## Na3VO4 (I-42m, #121), Hf_V, under +2.4% of biaxial strain in the (001) plane, 1 in 4
DFT (PBEsol) results
lattice parameter a: 5.119 Å
c lattice constant: 9.427 Å
⟨d_NN⟩ (dopant site, 4-fold coordination): 1.945 Å
volume change per atom: 2.844 %